crystal & space group & case & method & strain component in the direction normal to (110) [%] \\
\hline
Ba$_{2}$TiSnO$_{6}$ & P4/mmm & -1.5% (110) biaxial strain & GGA-PBEsol & 1.055 \\